| Compound | Theory | Remark | Result |
|---|---|---|---|
| CH₃CO adsorbed on the Mo (321) facet | rev-vdW-DF2 | - | shortest bond from adsorbate C to surface Mo 2.11 Å; shortest bond from adsorbate O to surface Mo 2.12 Å; C-H bond length within the adsorbate 1.10 Å; C-C bond length within the adsorbate 1.51 Å; C-O bond length within the adsorbate 1.39 Å |
| CH₂NCH₂ adsorbed on the Mo/N-terminated (001) surface of β-Mo₂N | rev-vdW-DF2 | the program warned about an electronic state | shortest bond from adsorbate C to surface Mo 2.21 Å; shortest bond from adsorbate N to surface Mo 2.15 Å; shortest bond from adsorbate H to surface Mo 2.07 Å; longest C-H bond length within the adsorbate 1.15 Å; longest C-N bond length within the adsorbate 1.44 Å |
| COH adsorbed on Si-terminated Mo5Si3(110) | rev-vdW-DF2 | - | shortest bond from adsorbate C to surface Mo 2.03 Å; C-O bond length within the adsorbate 1.32 Å; O-H bond length within the adsorbate 0.98 Å |